compound & symmetry & case & functional & remark & result \\
\hline
Ba6HfO8 & Fm-3m & Sr substituting for Ba, 1 in 12 & r²SCAN+rVV10 & - & computed largest E_g near the Fermi energy 2.685 eV; computed E_gap (HOMO-LUMO) 2.685 eV \\
CuGeO3 & - & substitutional Cr impurity at the Cu site (CrCu) in a sheet, 1 in 6 & DFT (r2SCAN) & doubtful & electron work function 5.37 eV \\
Bi3La6SbTe2 & C2/m & - & DFT (r2SCAN) & - & electronic density of states near the Fermi level (within about 0.4 eV) 0.399 states/eV per atom \\
FrNa2P & Pmmn & - & mBEEF & - & reciprocal of the direction-averaged inverse hole effective mass 1.271 m₀ \\
TbCuSb2 & P4/nmm & (100) surface, 8.6 Å film & MACE-MPA-0 (machine-learned potential) & - & surface energy 0.67 J/m^2 \\
HfNbSn & I4/mmm & - & PET-OMat-S (machine-learned potential) & without LO-TO splitting & maximum zone-center phonon frequency (no LO-TO splitting) 231 cm^-1 \\
Al3As2Ga2Sb3 & R3m & substitutional Sn impurity at the Al site (SnAl) (next to 3 As and 1 Sb), 1 in 12 & BEEF-vdW & - & substitution energy E_sub 0.89 eV \\
GaNOZn & Pca21 & substitutional Ti impurity at the Ga site (TiGa), 1 in 8 & hybrid DFT (HSE06) & - & computed largest E_g near the Fermi energy 2.796 eV; computed E_gap (HOMO-LUMO) 0.000 eV \\